- SrSn3 (R-3m, No. 166): r²SCAN enthalpy of formation -0.39 eV per atom
- Ca2Au (C2/m, No. 12): r²SCAN enthalpy of formation -0.61 eV per atom
- MnAs4S7 (C2/m): r2SCAN+rVV10 enthalpy of formation -0.26 eV per atom
- C14H10CoN8O2 (C2/m): r2SCAN+rVV10 enthalpy of formation 0.07 eV per atom